DFT results

Crystal  Case  Method  Remark  E_f [eV]
monoclinic potassium lutetium double tungstate  neutral oxygen vacancy (site 4 of 4), relative to the pure elements, supercell of 24 atoms  SOGGA  doubtful: it includes the strain energy of another functional's geometry  5.7